First-principles data

With DFT-PBEsol, we obtain for perovskite SrTiO3 with 4 Ca for Sr in 8 formula units (one quasi-random cell, (110) film at +2% biaxial strain, space group P1, pseudocubic axes a ≤ b) (remark: not checked against measurements; the perovskite cell's tilts and polarity may come from its cation order; for one orientation of the dopants) a ⟨B–X–B⟩ angle (B = octahedral cation, X = bridging anion) of 160.3 deg and a maximum lattice angle deviation from 90° of 1.8 deg.